| Formula | Case | Method | Remark | Result |
|---|---|---|---|---|
| gas-phase protolysis Ni(tmeda)Cl2 + CH3OH → Ni(tmeda)(CH3O)Cl + HCl | tmeda: tetramethylethylenediamine | collision-limit rate theory on ωB97M-V//ωB97X-D3(BJ) | this method missed its lab check on rates; no saddle was found, and the real rate may be far lower | log10 per-collision reaction probability (upper bound, 100 °C, high-pressure limit) -15.0; log10 per-collision reaction probability (upper bound, 200 °C, high-pressure limit) -12.0; log10 per-collision reaction probability (upper bound, 300 °C, high-pressure limit) -10.0; log10 per-collision reaction probability (upper bound, 400 °C, high-pressure limit) -8.7 |
| gas-phase protolysis CuCl + (CH3)2NNH2 → Cu(CH3N(CH3)NH) + HCl | - | collision-limit rate theory on ωB97M-V//ωB97X-D3(BJ) | this method missed its lab check on rates; no saddle was found, and the real rate may be far lower; the pair may be trapped as a complex | log10 per-collision reaction probability (upper bound, 100 °C, high-pressure limit) -17.8; log10 per-collision reaction probability (upper bound, 200 °C, high-pressure limit) -14.1; log10 per-collision reaction probability (upper bound, 300 °C, high-pressure limit) -11.7; log10 per-collision reaction probability (upper bound, 400 °C, high-pressure limit) -10.1 |
| bimolecular gas-phase exchange AlF3 + Al(CH3)2Cl → AlClF2 + Al(CH3)2F | - | collision-limit rate theory on ωB97M-V//ωB97X-D3(BJ) | not checked against measurements; no saddle was found, and the real rate may be far lower; the pair may be trapped as a complex | log10 per-collision reaction probability (upper bound, 100 °C, high-pressure limit) -0.1; log10 per-collision reaction probability (upper bound, 200 °C, high-pressure limit) -0.1; log10 per-collision reaction probability (upper bound, 300 °C, high-pressure limit) -0.1; log10 per-collision reaction probability (upper bound, 400 °C, high-pressure limit) -0.1 |
| the gas-phase ligand exchange MoOF4 + Al(CH3)2Cl → MoOClF3 + Al(CH3)2F | - | collision-limit rate theory on ωB97M-V//ωB97X-D3(BJ) | not checked against measurements; no saddle was found, and the real rate may be far lower | log10 per-collision reaction probability (upper bound, 100 °C, high-pressure limit) -0.1; log10 per-collision reaction probability (upper bound, 200 °C, high-pressure limit) -0.1; log10 per-collision reaction probability (upper bound, 300 °C, high-pressure limit) -0.1; log10 per-collision reaction probability (upper bound, 400 °C, high-pressure limit) -0.1 |
| gas-phase oxidative addition CoCp(CO) + SiH4 → CoH(SiH3)Cp(CO) | - | collision-limit rate theory on ωB97M-V//ωB97X-D3(BJ) | this method missed its lab check on rates; no saddle was found, and the real rate may be far lower; needs a change of spin, so may be far slower; may be far slower at low pressure | log10 of an upper bound on the reaction probability per collision (300 °C, singlet path, high-pressure limit) -0.1; log10 of an upper bound on the reaction probability per collision (400 °C, singlet path, high-pressure limit) -0.4 |
| bimolecular gas-phase exchange CoCl2 + BH3 → CoHCl + BH2Cl | - | collision-limit rate theory on ωB97M-V//ωB97X-D3(BJ) | not checked against measurements; no saddle was found, and the real rate may be far lower | log10 per-collision reaction probability (upper bound, 100 °C, high-pressure limit) -7.1; log10 per-collision reaction probability (upper bound, 200 °C, high-pressure limit) -5.4; log10 per-collision reaction probability (upper bound, 300 °C, high-pressure limit) -4.2; log10 per-collision reaction probability (upper bound, 400 °C, high-pressure limit) -3.4 |
| gas-phase ligand exchange Al(CH3CH(CH3)O)(CH3)2 + SiH3N(CH3)2 → Al(N(CH3)2)(CH3)2 + SiH3OCH(CH3)2 | - | collision-limit rate theory on ωB97M-V//ωB97X-D3(BJ) | not checked against measurements; no saddle was found, and the real rate may be far lower | log10 per-collision reaction probability (upper bound, 100 °C, high-pressure limit) -1.7; log10 per-collision reaction probability (upper bound, 200 °C, high-pressure limit) -1.5; log10 per-collision reaction probability (upper bound, 300 °C, high-pressure limit) -1.3; log10 per-collision reaction probability (upper bound, 400 °C, high-pressure limit) -1.2 |
| bimolecular gas-phase exchange ScCl3 + Si2H6 → ScHCl2 + SiH3SiH2Cl | - | collision-limit rate theory on ωB97M-V//ωB97X-D3(BJ) | not checked against measurements; no saddle was found, and the real rate may be far lower | log10 per-collision reaction probability (upper bound, 100 °C, high-pressure limit) -16.6; log10 per-collision reaction probability (upper bound, 200 °C, high-pressure limit) -12.8; log10 per-collision reaction probability (upper bound, 300 °C, high-pressure limit) -10.3; log10 per-collision reaction probability (upper bound, 400 °C, high-pressure limit) -8.5 |
| homogeneous gas reaction in which Co(CO)3 oxidatively adds SiH4 to afford CoH(SiH3)(CO)3 | - | collision-limit rate theory on ωB97M-V//ωB97X-D3(BJ) | this method missed its lab check on rates; no saddle was found, and the real rate may be far lower; one step's saddle wasn't found in DFT; may be far slower at low pressure; the bond is only partly broken in the product | log10 per-collision reaction probability (upper bound, 400 °C, high-pressure limit) -0.1 |
| the gas-phase ligand exchange ZrCl4 + AlH3 → ZrHCl3 + AlH2Cl | - | collision-limit rate theory on ωB97M-V//ωB97X-D3(BJ) | not checked against measurements; no saddle was found, and the real rate may be far lower | log10 per-collision reaction probability (upper bound, 100 °C, high-pressure limit) -3.1; log10 per-collision reaction probability (upper bound, 200 °C, high-pressure limit) -2.1; log10 per-collision reaction probability (upper bound, 300 °C, high-pressure limit) -1.5; log10 per-collision reaction probability (upper bound, 400 °C, high-pressure limit) -1.1 |
| gas-phase ligand exchange ZnCl2 + SiH3N(CH3)2 → Zn(N(CH3)2)Cl + SiH3Cl | - | collision-limit rate theory on ωB97M-V//ωB97X-D3(BJ) | not checked against measurements; no saddle was found, and the real rate may be far lower | log10 per-collision reaction probability (upper bound, 100 °C, high-pressure limit) -10.1; log10 per-collision reaction probability (upper bound, 200 °C, high-pressure limit) -7.9; log10 per-collision reaction probability (upper bound, 300 °C, high-pressure limit) -6.5; log10 per-collision reaction probability (upper bound, 400 °C, high-pressure limit) -5.5 |
| gas-phase reaction Ni(tmeda)Cl2 + BH3 → NiH(tmeda)Cl + BH2Cl | tmeda: tetramethylethylenediamine | collision-limit rate theory on ωB97M-V//ωB97X-D3(BJ) | not checked against measurements; no saddle was found, and the real rate may be far lower; a ground state's spin is unsure | log10 per-collision reaction probability (upper bound, 100 °C, high-pressure limit) -8.7; log10 per-collision reaction probability (upper bound, 200 °C, high-pressure limit) -6.7; log10 per-collision reaction probability (upper bound, 300 °C, high-pressure limit) -5.3; log10 per-collision reaction probability (upper bound, 400 °C, high-pressure limit) -4.4 |
| ligand-exchange channel of the gas-phase RhCl(CO)2 + SiH3N(CH3)2 reaction leading to Rh(N(CH3)2)(CO)2 + SiH3Cl | - | collision-limit rate theory on ωB97M-V//ωB97X-D3(BJ) | not checked against measurements; no saddle was found, and the real rate may be far lower; the pair may be trapped as a complex | log10 per-collision reaction probability (upper bound, 100 °C, high-pressure limit) -5.9; log10 per-collision reaction probability (upper bound, 200 °C, high-pressure limit) -4.9; log10 per-collision reaction probability (upper bound, 300 °C, high-pressure limit) -4.3; log10 per-collision reaction probability (upper bound, 400 °C, high-pressure limit) -3.9 |
| bimolecular gas-phase exchange In(CH3)3 + Al(CH3)2Cl → In(CH3)2Cl + Al(CH3)3 | - | collision-limit rate theory on ωB97M-V//ωB97X-D3(BJ) | not checked against measurements; no saddle was found, and the real rate may be far lower | log10 per-collision reaction probability (upper bound, 100 °C, high-pressure limit) -2.2; log10 per-collision reaction probability (upper bound, 200 °C, high-pressure limit) -1.8; log10 per-collision reaction probability (upper bound, 300 °C, high-pressure limit) -1.6; log10 per-collision reaction probability (upper bound, 400 °C, high-pressure limit) -1.5 |
| bimolecular gas-phase exchange HfI4 + AlH(CH3)2 → HfHI3 + Al(CH3)2I | - | collision-limit rate theory on ωB97M-V//ωB97X-D3(BJ) | not checked against measurements; no saddle was found, and the real rate may be far lower | log10 per-collision reaction probability (upper bound, 100 °C, high-pressure limit) -2.3; log10 per-collision reaction probability (upper bound, 200 °C, high-pressure limit) -1.6; log10 per-collision reaction probability (upper bound, 300 °C, high-pressure limit) -1.1; log10 per-collision reaction probability (upper bound, 400 °C, high-pressure limit) -0.7 |
| bimolecular gas-phase exchange AlH(CH3)2 + Al(C2H5)3 → Al(C2H5)(CH3)2 + AlH(C2H5)2 | - | ωB97M-V//ωB97X-D3(BJ) | not checked against measurements; no saddle was found, and the real rate may be far lower | log10 per-collision reaction probability (upper bound, 100 °C, high-pressure limit) -0.1; log10 per-collision reaction probability (upper bound, 200 °C, high-pressure limit) -0.1; log10 per-collision reaction probability (upper bound, 300 °C, high-pressure limit) -0.1; log10 per-collision reaction probability (upper bound, 400 °C, high-pressure limit) -0.1 |
| bimolecular gas-phase exchange CuI + Al(CH3)3 → Cu(CH3) + Al(CH3)2I | - | collision-limit rate theory on ωB97M-V//ωB97X-D3(BJ) | not checked against measurements; no saddle was found, and the real rate may be far lower; the pair may be trapped as a complex | log10 per-collision reaction probability (upper bound, 100 °C, high-pressure limit) -3.9; log10 per-collision reaction probability (upper bound, 200 °C, high-pressure limit) -3.0; log10 per-collision reaction probability (upper bound, 300 °C, high-pressure limit) -2.4; log10 per-collision reaction probability (upper bound, 400 °C, high-pressure limit) -2.0 |